DFT results

Within rev-vdW-DF2//r²SCAN+rVV10, the etch step (*Si)GeHF2 + HF(g) + H2O(g) → *SiH + GeHF3(g) + H2O(g) (HF breaking the last Ge-Si back bond, with H2O as the proton's relay) on H-covered Si(111) with one adatom bound to each topmost Si (1.15 nm² supercell) (remark: r2SCAN+rVV10 missed its lab check on barriers) is found to have an activation barrier (from the adsorbed state) of 1.71 eV, a transition-state energy (relative to the separated reactants) of 0.84 eV and a reverse barrier (from the adsorbed products) of 1.16 eV.
The reaction O-AlMe2* + NH3 → O-AlMe(NH2)* + CH4 (co-reactant's ligand exchange; following O-H* + AlMe3 → O-AlMe2* + CH4; the grafted Al is bonded to one O and one OH of the surface) on silanol-terminated SiO2(101) in the α-cristobalite structure, α_OH = 4.9 OH/nm² (single silanols only) (surface cell area 1.63 nm²) was studied in rev-vdW-DF2//r²SCAN+rVV10 (remark: r2SCAN+rVV10 missed its lab check on barriers), where its activation barrier (from the adsorbed state) equals 0.83 eV, its transition-state energy (relative to the separated reactants) equals -0.14 eV and its reverse barrier (from the adsorbed products) equals 0.45 eV.